Simulation summary

crystal  symmetry  system  theory  remark  200 K lattice thermal conductivity [W/(m·K)]  400 K lattice thermal conductivity [W/(m·K)]  600 K lattice thermal conductivity [W/(m·K)]
Te1 Zn1  -  substitutional Si on the Te site, charge state -2, free-carrier scattering neglected, defect concentration 1 × 10²⁰ cm⁻³  r2SCAN + T-matrix and Boltzmann transport  this method missed its lab check on dopants that give free carriers; the defect's scattering is probably a little low; the change in the bonds probably reaches beyond the atoms calculated  20.2  10.4  6.71
zinc-blende ZnSe  F-43m  interstitial H, charge +1, no free-carrier scattering, 1e20 defects/cm³  HSE06 (partly with r2SCAN force constants) + T-matrix and Boltzmann transport  the same calculation in r2SCAN missed its lab check on dopants that give free carriers; the defect's scattering is probably a little low; rough, as an atom is too loosely held to be harmonic  13.3  7.83  5.42
Ga1 N1  -  interstitial Cl atom, q = +1, defect density 1×10²⁰ cm⁻³, without phonon-carrier scattering, orientational average  r2SCAN + T-matrix and Boltzmann transport  this method missed its lab check on dopants that give free carriers; the defect's scattering is probably a little low  87.3  59.0  46.4
Ga1 In1 O4 Zn1  R3m  substitutional Fe on the In site, ordered cell, q = +1, 4 unpaired spins, no phonon-electron scattering, n_def = 1e20 cm⁻³, isotropic average  r2SCAN + T-matrix and Boltzmann transport  this method missed its lab check on dopants that give free carriers; the defect's scattering is probably a little low; leaves out scattering by the defect's spin or reorientation; the change in the bonds probably reaches beyond the atoms calculated; the real, disordered material conducts heat much less well  31.9  14.6  9.49